Simulation summary

[r2SCAN meta-GGA] amorphous oxide of Ga and Zn in the atomic ratio 2:1, O atom (bonded to 1 Ga and 2 Zn; 2.01 Å from the defect) at interstitial H (charge -1; as a hydroxyl; nearest metals Ga at 2.5 Å, Zn at 2.6 Å, Ga at 2.7 Å, Zn at 2.7 Å and Zn at 2.9 Å) (remark: not checked against measurements; a learned potential made the glass; metals trap two of the electrons; includes a lasting rearrangement of the glass; without the cell's charged background, about 0.2 eV higher per unit of positive charge; with the core hole its sign may differ): initial-state ΔBE(O 1s) vs. the O mean in the defect-free film = -0.45 eV, O 1s binding energy shift in the initial-state approximation, relative to the same atom without the defect = -0.03 eV
[r2SCAN meta-GGA] amorphous oxide of In and Zn in the atomic ratio 1:3, O atom (bonded to 1 In and 3 Zn; 3.53 Å from the defect) at an O vacancy (charge +2; the missing O was bonded to 1 In and 3 Zn; nearest metals Zn at 2.3 Å, Zn at 2.3 Å, Zn at 2.5 Å, In at 2.5 Å and Zn at 3.1 Å) (remark: not checked against measurements; a learned potential made the glass; includes a lasting rearrangement of the glass; without the cell's charged background, about 0.2 eV higher per unit of positive charge; with the core hole its sign may differ): initial-state ΔBE(O 1s) vs. the O mean in the defect-free film = 0.25 eV, O 1s binding energy shift in the initial-state approximation, relative to the same atom without the defect = 0.35 eV
[r2SCAN meta-GGA] underdense amorphous InGaZnO₄ of density 5.24 g/cm³, O atom (bonded to 1 Ga and 2 Zn; 3.42 Å from the defect) at interstitial H (charge -1; as a hydroxyl; nearest metals Zn at 2.6 Å, In at 2.7 Å, Ga at 3.4 Å, Ga at 3.5 Å and Zn at 3.6 Å) (remark: not checked against measurements; a learned potential made the glass; metals trap two of the electrons, and in HSE06 such forms are almost never as stable as charge +1; includes a lasting rearrangement of the glass; without the cell's charged background, about 0.2 eV higher per unit of positive charge; with the core hole its sign may differ): initial-state ΔBE(O 1s) vs. the O mean in the defect-free film = 0.15 eV, O 1s binding energy shift in the initial-state approximation, relative to the same atom without the defect = 0.10 eV
[r2SCAN meta-GGA] amorphous Ga-Zn oxide (Ga:Zn = 5:1), O atom (bonded to 3 Ga; 3.75 Å from the defect) at an O vacancy (charge 0; the missing O was bonded to 3 Ga; nearest metals Ga at 1.5 Å, Ga at 1.7 Å, Ga at 2.9 Å, Ga at 3.0 Å and Zn at 3.5 Å) (remark: not checked against measurements; a learned potential made the glass; with the core hole its sign may differ): initial-state ΔBE(O 1s) vs. the O mean in the defect-free film = 0.04 eV, O 1s binding energy shift in the initial-state approximation, relative to the same atom without the defect = 0.05 eV
[r2SCAN meta-GGA] amorphous oxide of Ga and Zn in the atomic ratio 1:1, O atom (bonded to 2 Ga and 2 Zn; to 2 Ga and 1 Zn without the defect; 3.65 Å from the defect) at an O vacancy (charge +2; the missing O was bonded to 1 Ga and 3 Zn; nearest metals Ga at 2.2 Å, Zn at 2.7 Å, Zn at 2.8 Å, Zn at 2.8 Å and Zn at 3.1 Å) (remark: not checked against measurements; a learned potential made the glass; includes a lasting rearrangement of the glass; without the cell's charged background, about 0.2 eV higher per unit of positive charge; with the core hole its sign may differ): initial-state ΔBE(O 1s) vs. the O mean in the defect-free film = 0.82 eV, O 1s binding energy shift in the initial-state approximation, relative to the same atom without the defect = 0.39 eV
[r2SCAN meta-GGA] amorphous oxide of In and Ga in the atomic ratio 2:1, O atom (bonded to 4 In; 2.47 Å from the defect) at interstitial H (charge -1; as H on metal; nearest metals Ga at 1.7 Å, In at 1.9 Å, Ga at 3.0 Å, In at 3.2 Å and In at 3.4 Å) (remark: not checked against measurements; a learned potential made the glass; the structure isn't a minimum in HSE06; usually not the lowest form at this charge; without the cell's charged background, about 0.2 eV higher per unit of positive charge; with the core hole its sign may differ): initial-state ΔBE(O 1s) vs. the O mean in the defect-free film = 0.02 eV, O 1s binding energy shift in the initial-state approximation, relative to the same atom without the defect = -0.34 eV
[r2SCAN meta-GGA] amorphous oxide of In and Ga in the atomic ratio 1:2, O atom (bonded to 3 Ga; 3.06 Å from the defect) at an O vacancy with one H 2.3 Å away (charge -1; as H on metal; the missing O was bonded to 1 In and 3 Ga; the metals nearest to the vacant site are Ga at 1.6 Å, Ga at 1.7 Å, Ga at 2.3 Å, In at 2.7 Å and Ga at 3.3 Å) (remark: not checked against measurements; a learned potential made the glass; metals trap two of the electrons, and in HSE06 such forms are almost never as stable as charge +1; without the cell's charged background, about 0.2 eV higher per unit of positive charge; with the core hole its sign may differ): initial-state ΔBE(O 1s) vs. the O mean in the defect-free film = -0.30 eV, O 1s binding energy shift in the initial-state approximation, relative to the same atom without the defect = -0.11 eV
[r2SCAN meta-GGA] amorphous In-Ga-Zn oxide (In:Ga:Zn = 1:3:2), O atom (bonded to 2 Ga and 2 Zn; 3.01 Å from the defect) at an O vacancy (charge 0; the missing O was bonded to 2 Ga and 1 Zn; nearest metals Ga at 1.5 Å, Ga at 1.6 Å, Zn at 1.9 Å, Ga at 3.5 Å and Zn at 3.5 Å) (remark: not checked against measurements; a learned potential made the glass; with the core hole its sign may differ): initial-state ΔBE(O 1s) vs. the O mean in the defect-free film = 0.83 eV, O 1s binding energy shift in the initial-state approximation, relative to the same atom without the defect = 0.20 eV
[r2SCAN meta-GGA] amorphous Ga2O3, O atom (bonded to 3 Ga; 2.48 Å from the defect) at an O vacancy (charge +2; the missing O was bonded to 3 Ga; nearest metals Ga at 2.1 Å, Ga at 2.1 Å, Ga at 2.2 Å, Ga at 3.1 Å and Ga at 3.1 Å) (remark: not checked against measurements; a learned potential made the glass; without the cell's charged background, about 0.2 eV higher per unit of positive charge; with the core hole its sign may differ): initial-state ΔBE(O 1s) vs. the O mean in the defect-free film = -0.16 eV, O 1s binding energy shift in the initial-state approximation, relative to the same atom without the defect = 0.55 eV
[r2SCAN meta-GGA] amorphous In-Ga-Zn oxide (In:Ga:Zn = 2:3:1), O atom (bonded to 1 In, 1 Ga and 1 Zn; 3.63 Å from the defect) at an O vacancy (charge +2; the missing O was bonded to 1 In and 2 Ga; nearest metals Ga at 1.9 Å, In at 2.0 Å, Ga at 2.2 Å, In at 2.9 Å and Ga at 3.6 Å) (remark: not checked against measurements; a learned potential made the glass; includes a lasting rearrangement of the glass; without the cell's charged background, about 0.2 eV higher per unit of positive charge; with the core hole its sign may differ): initial-state ΔBE(O 1s) vs. the O mean in the defect-free film = 0.43 eV, O 1s binding energy shift in the initial-state approximation, relative to the same atom without the defect = 0.44 eV
[r2SCAN meta-GGA] amorphous In-Ga-Zn-O (In:Ga:Zn = 3:1:2), O atom (bonded to 2 In, 1 Ga and 1 Zn; 2.57 Å from the defect) at an O vacancy with one H 2.8 Å away (charge -1; as H on metal; the missing O was bonded to 2 In, 1 Ga and 1 Zn; the metals nearest to the vacant site are In at 1.5 Å, In at 2.1 Å, Zn at 2.2 Å, Ga at 2.2 Å and Ga at 3.4 Å) (remark: not checked against measurements; a learned potential made the glass; metals trap two of the electrons, and in HSE06 such forms are almost never as stable as charge +1; without the cell's charged background, about 0.2 eV higher per unit of positive charge; with the core hole its sign may differ): initial-state ΔBE(O 1s) vs. the O mean in the defect-free film = 0.39 eV, O 1s binding energy shift in the initial-state approximation, relative to the same atom without the defect = 0.06 eV
[r2SCAN meta-GGA] amorphous In-Ga-Zn-O (In:Ga:Zn = 4:1:1), O atom (bonded to 3 In and 1 Ga; 3.18 Å from the defect) at an O vacancy holding one H (charge +1; as H on metal; the missing O was bonded to 3 In; nearest metals In at 2.1 Å, In at 2.2 Å, In at 2.9 Å, In at 3.7 Å and In at 3.7 Å) (remark: not checked against measurements; a learned potential made the glass; without the cell's charged background, about 0.2 eV higher per unit of positive charge; with the core hole its sign may differ): initial-state ΔBE(O 1s) vs. the O mean in the defect-free film = 0.19 eV, O 1s binding energy shift in the initial-state approximation, relative to the same atom without the defect = -0.06 eV
[r2SCAN meta-GGA] amorphous oxide of In and Zn in the atomic ratio 2:1, O atom (neighbours Zn at 2.06 Å (which has 4 O), In at 2.14 Å (6 O), In at 2.28 Å (6 O), In at 2.28 Å (6 O); 2.49 Å from the defect) at interstitial H (charge -1; as H on metal; nearest metals Zn at 1.7 Å, In at 1.9 Å, In at 2.7 Å, In at 3.1 Å and In at 3.2 Å) (remark: not checked against measurements; a learned potential made the glass; usually not the lowest form at this charge; without the cell's charged background, about 0.2 eV higher per unit of positive charge; with the core hole its sign may differ): initial-state ΔBE(O 1s) vs. the O mean in the defect-free film = -0.51 eV, O 1s binding energy shift in the initial-state approximation, relative to the same atom without the defect = -0.38 eV
[r2SCAN meta-GGA] amorphous oxide of In and Zn in the atomic ratio 5:1, O atom (neighbours In at 2.12 Å (which has 6 O), In at 2.19 Å (5 O), In at 2.23 Å (6 O), In at 2.23 Å (5 O); 2.9 Å from the defect) at an O vacancy holding one H (charge +1; as H on metal; the missing O was bonded to 3 In; nearest metals In at 2.0 Å, In at 2.0 Å, In at 2.2 Å, Zn at 3.3 Å and In at 3.6 Å) (remark: not checked against measurements; a learned potential made the glass; without the cell's charged background, about 0.2 eV higher per unit of positive charge; with the core hole its sign may differ): initial-state ΔBE(O 1s) vs. the O mean in the defect-free film = 0.34 eV, O 1s binding energy shift in the initial-state approximation, relative to the same atom without the defect = 0.51 eV
[r2SCAN meta-GGA] amorphous oxide of Ga and Zn in the atomic ratio 1:5, O atom (bonded to 1 Ga and 3 Zn; 3.60 Å from the defect) at interstitial H (charge -1; as a hydroxyl; nearest metals Zn at 2.4 Å, Zn at 2.4 Å, Zn at 2.5 Å, Ga at 2.6 Å and Zn at 2.8 Å) (remark: not checked against measurements; a learned potential made the glass; metals trap two of the electrons, and in HSE06 such forms are almost never as stable as charge +1; without the cell's charged background, about 0.2 eV higher per unit of positive charge; with the core hole its sign may differ): initial-state ΔBE(O 1s) vs. the O mean in the defect-free film = 0.12 eV, O 1s binding energy shift in the initial-state approximation, relative to the same atom without the defect = 0.00 eV
[r2SCAN meta-GGA] amorphous In-Ga oxide (In:Ga = 1:5), O atom (bonded to 1 In and 2 Ga; 3.24 Å from the defect) at an O vacancy holding two H (charge 0; as two H on metals; the missing O was bonded to 1 In and 2 Ga; nearest metals Ga at 2.0 Å, In at 2.0 Å, Ga at 2.4 Å, Ga at 3.0 Å and Ga at 3.2 Å) (remark: not checked against measurements; a learned potential made the glass; with the core hole its sign may differ): initial-state ΔBE(O 1s) vs. the O mean in the defect-free film = 0.21 eV, O 1s binding energy shift in the initial-state approximation, relative to the same atom without the defect = 0.01 eV
[r2SCAN meta-GGA] amorphous In-Ga-Zn oxide (In:Ga:Zn = 1:1:2), O atom (bonded to 1 In, 1 Ga and 1 Zn; 2.51 Å from the defect) at an O vacancy holding one H (charge -1; as H on metal; the missing O was bonded to 1 In, 1 Ga and 1 Zn; nearest metals Ga at 1.7 Å, In at 2.2 Å, Zn at 2.4 Å, Zn at 3.1 Å and Zn at 3.2 Å) (remark: not checked against measurements; a learned potential made the glass; it may ionize in a larger cell; metals trap two of the electrons, and in HSE06 such forms are almost never as stable as charge +1; without the cell's charged background, about 0.2 eV higher per unit of positive charge; with the core hole its sign may differ): initial-state ΔBE(O 1s) vs. the O mean in the defect-free film = -0.49 eV, O 1s binding energy shift in the initial-state approximation, relative to the same atom without the defect = -0.16 eV
[r2SCAN meta-GGA] amorphous Ga-Zn oxide (Ga:Zn = 1:2), O atom (bonded to 4 Zn; 3.39 Å from the defect) at an O vacancy with one H 4.0 Å away (charge -1; as H on metal; the missing O was bonded to 1 Ga and 2 Zn; the metals nearest to the vacant site are Zn at 1.4 Å, Zn at 1.7 Å, Ga at 2.1 Å, Ga at 3.1 Å and Zn at 3.2 Å) (remark: not checked against measurements; a learned potential made the glass; metals trap two of the electrons, and in HSE06 such forms are almost never as stable as charge +1; without the cell's charged background, about 0.2 eV higher per unit of positive charge; with the core hole its sign may differ): initial-state ΔBE(O 1s) vs. the O mean in the defect-free film = -0.19 eV, O 1s binding energy shift in the initial-state approximation, relative to the same atom without the defect = 0.24 eV
[r2SCAN meta-GGA] amorphous In-Ga-Zn-O (In:Ga:Zn = 1:3:6), O atom (bonded to 1 In, 1 Ga and 1 Zn; 2.73 Å from the defect) at an O vacancy holding one H (charge -1; as H on metal; the missing O was bonded to 1 In, 1 Ga and 2 Zn; nearest metals Zn at 1.6 Å, Zn at 1.8 Å, Ga at 2.2 Å, In at 2.3 Å and Zn at 2.6 Å) (remark: not checked against measurements; a learned potential made the glass; it may ionize in a larger cell; metals trap two of the electrons, and in HSE06 such forms are almost never as stable as charge +1; without the cell's charged background, about 0.2 eV higher per unit of positive charge; with the core hole its sign may differ): initial-state ΔBE(O 1s) vs. the O mean in the defect-free film = -0.39 eV, O 1s binding energy shift in the initial-state approximation, relative to the same atom without the defect = -0.06 eV
[r2SCAN meta-GGA] amorphous In-Ga-Zn-O (In:Ga:Zn = 10:1:1), O atom (bonded to 3 In and 1 Zn; 2.87 Å from the defect) at interstitial H (charge -1; as H on metal; nearest metals In at 1.8 Å, Zn at 2.7 Å, In at 2.9 Å, In at 3.3 Å and Ga at 3.3 Å) (remark: not checked against measurements; a learned potential made the glass; the structure isn't a minimum in HSE06; usually not the lowest form at this charge; without the cell's charged background, about 0.2 eV higher per unit of positive charge; with the core hole its sign may differ): initial-state ΔBE(O 1s) vs. the O mean in the defect-free film = -0.45 eV, O 1s binding energy shift in the initial-state approximation, relative to the same atom without the defect = -0.05 eV
[r2SCAN meta-GGA] amorphous In-Ga-Zn-O (In:Ga:Zn = 1:2:1), O atom (bonded to 1 Ga and 2 Zn; to 1 In, 1 Ga and 1 Zn without the defect; 2.83 Å from the defect) at interstitial H (charge -1; as a hydroxyl; nearest metals Zn at 2.3 Å, Zn at 2.4 Å, Ga at 2.6 Å, Zn at 2.8 Å and Ga at 3.1 Å) (remark: not checked against measurements; a learned potential made the glass; metals trap two of the electrons, and in HSE06 such forms are almost never as stable as charge +1; without the cell's charged background, about 0.2 eV higher per unit of positive charge; with the core hole its sign may differ): initial-state ΔBE(O 1s) vs. the O mean in the defect-free film = -0.48 eV, O 1s binding energy shift in the initial-state approximation, relative to the same atom without the defect = -0.38 eV
[r2SCAN meta-GGA] amorphous In-Ga-Zn-O (In:Ga:Zn = 3:1:1), O atom (bonded to 1 In and 2 Ga; 3.36 Å from the defect) at an O vacancy (charge 0; the missing O was bonded to 1 In and 2 Ga; nearest metals In at 1.4 Å, Ga at 1.8 Å, Ga at 2.3 Å, In at 3.5 Å and In at 3.5 Å) (remark: not checked against measurements; a learned potential made the glass; it may ionize in a larger cell; with the core hole its sign may differ): initial-state ΔBE(O 1s) vs. the O mean in the defect-free film = 0.30 eV, O 1s binding energy shift in the initial-state approximation, relative to the same atom without the defect = 0.04 eV
[r2SCAN meta-GGA] amorphous oxide of In and Zn in the atomic ratio 1:5, O atom (bonded to 4 Zn; 3.29 Å from the defect) at interstitial H (charge +1; as a hydroxyl; nearest metals Zn at 2.4 Å, Zn at 2.5 Å, Zn at 2.5 Å, Zn at 2.6 Å and Zn at 2.6 Å) (remark: not checked against measurements; a learned potential made the glass; includes a lasting rearrangement of the glass; without the cell's charged background, about 0.2 eV higher per unit of positive charge; with the core hole its sign may differ): initial-state ΔBE(O 1s) vs. the O mean in the defect-free film = -0.51 eV, O 1s binding energy shift in the initial-state approximation, relative to the same atom without the defect = -0.19 eV
[r2SCAN meta-GGA] amorphous In-Ga oxide (In:Ga = 3:1), O atom (bonded to 4 In; 3.57 Å from the defect) at an O vacancy holding one H (charge +1; as H on metal; the missing O was bonded to 4 In; nearest metals In at 1.9 Å, In at 2.3 Å, In at 2.6 Å, In at 2.8 Å and In at 3.3 Å) (remark: not checked against measurements; a learned potential made the glass; without the cell's charged background, about 0.2 eV higher per unit of positive charge; with the core hole its sign may differ): initial-state ΔBE(O 1s) vs. the O mean in the defect-free film = 0.22 eV, O 1s binding energy shift in the initial-state approximation, relative to the same atom without the defect = 0.17 eV